DFT results

Task: estimate the HSE06 ΔSCF on r²SCAN+rVV10 geometries result for a C atom (in C3H9Si; bonded to 3 H and Si; one of 3 alike) of the adsorbed product of the step O-H* + SiMe3Cl → O-SiMe3* + HCl on a-SiO₂ functionalized with OH at 4.1 groups/nm² (coverage 0.69 per nm²) (remark: not checked against measurements; one small patch, and a learned potential made the glass; the surface is metastable, as it has a lower form; the product may have lower forms).
Answer: C 1s core-electron binding energy shift (ΔCEBE) from the C site with 3 H and one Si as bonded neighbours in an isolated SiMe3Cl molecule -0.37 eV